First-principles data

We ran WC on a sheet of PbSnS2 (-0.75% biaxial strain in its plane) (remark: doubtful) and found that its CBM depth below vacuum is 3.45 eV.
When a sheet of GaS is calculated with HSEsol, the CBM depth below vacuum is 3.59 eV.